{"formula": "La2ZnPtO6", "sg": "P21/c", "case": "point defect Pt_{Zn}", "xc": "DD-RSH-CAM", "transition level above valence band (+2/+1) [eV]": 2.17, "transition level below conduction band (+2/+1) [eV]": 2.09, "transition level above valence band (+1/0) [eV]": 2.56, "transition level below conduction band (+1/0) [eV]": 1.70, "transition level above valence band (0/-1) [eV]": 3.83, "transition level below conduction band (0/-1) [eV]": 0.43}
{"formula": "CuAu-ordered copper aluminum sulfide", "case": "point defect Ni_{Cu}", "xc": "HSE06", "transition level above valence band (+1/0) [eV]": 0.51, "transition level below conduction band (+1/0) [eV]": 2.25, "transition level above valence band (0/-1) [eV]": 2.66, "transition level below conduction band (0/-1) [eV]": 0.09}